formula  system  method  remark  result
Pca2_1 Hf₀.₅Zr₀.₅O₂:La with 6.25% La on the cation sublattice and 1.56% compensating plus 3.12% uncompensated V_O on the O sublattice  stress-free, one SQS (Hf₁₅Zr₁₅La₂O₆₁), homogeneous switching, polar layers become spacers and spacers become polar  DFT (r2SCAN)  not checked against measurements; an electronic state is unsure  total energy change on polarization reversal with the dopant configuration frozen 42.6 meV per formula unit
polar o-HfO₂ with 6.25% of the cations replaced by Ce  uniform switching with polar-spacer interchange, (001) film, ε_biax = +1%, one quasirandom Hf₃₀Ce₂O₆₄ cell  DFT (PBEsol)  not checked against measurements  total energy change on polarization reversal with the dopant configuration frozen 0.0 meV per formula unit; ½ΔP on switching, c-axis component 48.5 μC/cm²
Pca2_1 ZrO₂:La with 6.25% La on the cation sublattice and 1.56% compensating plus 3.12% uncompensated V_O on the O sublattice  σ = 0, Zr₃₀La₂O₆₁ SQS (one configuration), homogeneous P reversal through Pbcm, O anions traversing the metal planes  DFT (PBEsol)  not checked against measurements; an electronic state is unsure  total energy change on polarization reversal with the dopant configuration frozen 4.9 meV per formula unit
La,Ta-codoped polar orthorhombic ZrO₂ (Pca2₁) with 6.25% La and 6.25% Ta on the cation sites  uniform switching with polar-spacer interchange, (001) film, ε_biax = +2%, one quasirandom Zr₂₈La₂Ta₂O₆₄ cell  DFT-LDA  not checked against measurements  total energy change on polarization reversal with the dopant configuration frozen -3.7 meV per formula unit; ½ΔP on switching, c-axis component 47.8 μC/cm²
Pca21 HfO₂ with N replacing 3.12% of the anions and H replacing 3.12% of the anions  polar–spacer layer exchange pathway, uniform ferroelectric switching in a Hf₃₂O₆₀N₂H₂ supercell at zero stress  DFT-LDA  not checked against measurements  total energy change on polarization reversal with the dopant configuration frozen 39.7 meV per formula unit; ½ΔP on switching, c-axis component 55.4 μC/cm²
Hf₀.₅Zr₀.₅O₂ (polar orthorhombic Pca2₁) doped with Er on 6.25% of the cation sublattice and charge-balanced by vacancies on 1.56% of O sites  film orientation (001), biaxial strain +2%, one Hf₁₅Zr₁₅Er₂O₆₃ SQS, switching path: uniform, via tetragonal  DFT (PBEsol)  not checked against measurements; the tetragonal structure is no minimum here, so the path may pass by others  total energy change on polarization reversal with the dopant configuration frozen 12.1 meV per formula unit; ½ΔP on switching, c-axis component 42.9 μC/cm²
polar Pca2₁ phase of HfO₂ with 6.25 cat.% Sc and H on 3.12% of anion sites  stress-free, one SQS (Hf₃₀Sc₂O₆₂H₂), homogeneous switching, polar layers become spacers and spacers become polar  DFT (PBEsol)  not checked against measurements  total energy change on polarization reversal with the dopant configuration frozen 18.3 meV per formula unit; ½ΔP on switching, c-axis component 52.7 μC/cm²
HfO₂ (polar orthorhombic Pca2₁) doped with Er on 6.25% of the cation sublattice and charge-balanced by vacancies on 1.56% of O sites  uniform switching with polar-spacer interchange, (001) film, ε_biax = +2%, one quasirandom Hf₃₀Er₂O₆₃ cell  DFT (PBEsol)  not checked against measurements  total energy change on polarization reversal with the dopant configuration frozen 8.9 meV per formula unit; ½ΔP on switching, c-axis component 42.4 μC/cm²
polar orthorhombic (Pca21) HfO2 with Sr on 3.12% of the cation sites and W on 3.12% of the cation sites  stress-free, one quasi-random Hf30SrWO64 cell, uniform polarization reversal through the tetragonal structure  r2SCAN+rVV10  not checked against measurements; the tetragonal structure is distorted  total energy change on polarization reversal with the dopant configuration frozen -6.6 meV per formula unit; ½ΔP on switching, c-axis component 53.0 μC/cm²
polar orthorhombic (Pca21) ZrO2 with Ta on 6.25% of the cation sites and N on 3.12% of the anion sites  stress-free, one quasi-random Zr30Ta2O62N2 cell, uniform polarization reversal with the polar and spacer layers swapping roles  DFT-LDA  not checked against measurements  total energy change on polarization reversal with the dopant configuration frozen 12.5 meV per formula unit; ½ΔP on switching, c-axis component 57.4 μC/cm²
Al,W-codoped polar orthorhombic Hf₀.₅Zr₀.₅O₂ (Pca2₁) with 12.5% Al and 6.25% W on the cation sites  stress-free, one SQS (Hf₁₃Zr₁₃Al₄W₂O₆₄), homogeneous switching, polar layers become spacers and spacers become polar  DFT (PBEsol)  not checked against measurements  total energy change on polarization reversal with the dopant configuration frozen -21.4 meV per formula unit; ½ΔP on switching, c-axis component 37.4 μC/cm²
polar orthorhombic (Pca21) HfO2 with Ca on 6.25% of the cation sites and Nb on 12.5% of the cation sites  stress-free, one quasi-random Hf26Nb4Ca2O64 cell, uniform polarization reversal with the polar and spacer layers swapping roles  DFT (r2SCAN)  not checked against measurements  total energy change on polarization reversal with the dopant configuration frozen 4.7 meV per formula unit; ½ΔP on switching, c-axis component 50.8 μC/cm²
polar o-Hf₀.₇₅Zr₀.₂₅O₂ with 3.12% of the cations replaced by Si  stress-free, one SQS (Hf₂₃Zr₈SiO₆₄), homogeneous switching, polar layers become spacers and spacers become polar  DFT (r2SCAN)  not checked against measurements  total energy change on polarization reversal with the dopant configuration frozen -1.0 meV per formula unit; ½ΔP on switching, c-axis component 46.3 μC/cm²
La,Ta-codoped polar orthorhombic Hf₀.₅Zr₀.₅O₂ (Pca2₁) with 6.25% La and 6.25% Ta on the cation sites  film orientation (001), biaxial strain +2%, one Hf₁₄Zr₁₄La₂Ta₂O₆₄ SQS, switching path: uniform, via tetragonal  DFT (PBEsol)  not checked against measurements  total energy change on polarization reversal with the dopant configuration frozen -6.6 meV per formula unit; ½ΔP on switching, c-axis component 43.2 μC/cm²